DFT results

[optB88-vdW//rev-vdW-DF2] CH₃OH(ads) → CH₃O(ads) + H(ads) on Mo(321) at a N(CH₃)₂ precoverage of 3.6 nm⁻², in-plane cell area 1.11 nm² (remark: not checked against measurements): reaction energy with each species adsorbed separately = -1.82 eV
[r²SCAN+rVV10//rev-vdW-DF2] HCOOH(ads) → CHOH(ads) + O(ads) on Ru(101̄5) at a CO precoverage of 8.9 nm⁻², in-plane cell area 1.35 nm² (remark: not checked against measurements; the layer rearranges into a higher form than its reference, and a lower one may exist; the search may have missed a lower arrangement of the layer): reaction energy with each species adsorbed separately = 0.34 eV
[RPBE//rev-vdW-DF2] COOH* dissociating to CO* + OH* on Al/Cu-terminated η2 CuAl(001) in the b < c < a axis convention (remark: not checked against measurements): reaction energy with each species adsorbed separately = -0.25 eV
[optB88-vdW//rev-vdW-DF2] the reaction CHOH* → CH* + OH* on Rh(100) (remark: not checked against measurements): reaction energy with each species adsorbed separately = -0.88 eV
[r²SCAN+rVV10] hydroxylated monoclinic HfO₂ (1̄11) with terminal and bridging OH densities of 2.3 and 2.3 nm⁻² respectively, reaction O-SiH(NMe2)2* + H2O → O-SiH(NMe2)(OH)* + HNMe2 (co-reactant's ligand exchange; following O-H* + SiH(NMe2)3 → O-SiH(NMe2)2* + HNMe2; the grafted Si is bonded to one O of the surface), in-plane supercell area of 1.31 nm² (remark: not checked against measurements; the by-product is still bonded): energy of the adsorbed products relative to the separated reactants, prior to desorption = -0.97 eV
[optB88-vdW//rev-vdW-DF2] dissociation of adsorbed SiI₃OCH(CH₃)₂ into adsorbed CH₃CH(CH₃)O and SiI₃ on Si-terminated C49 TiSi₂(021) (lattice parameters a < c < b) (remark: not checked against measurements; the surface itself rearranges; an adsorbate has partly split): reaction energy with each species adsorbed separately = -1.30 eV
[rev-vdW-DF2//r²SCAN+rVV10] clean amorphous Al₂O₃ surface, ligand transfer O* + NbCl5 → O-NbCl4* + Cl*, which hands Cl to a top Al atom (originally bonded to 3 O), surface area of 1.11 nm² per cell (remark: not checked against measurements; one patch of a glass that a learned potential made): reaction energy referenced to the separated reactants = -2.06 eV
[rev-vdW-DF2] reaction Ir(C2H4)2(Cp)* → Ir(cyclo[CCHCHCHCH])(C2H4)2* + H* on Ir(100) (remark: this method puts whole depositions too far uphill; an adsorbate's ring lies on the surface, and has nearly left its metal): reaction energy with each species adsorbed separately = -3.48 eV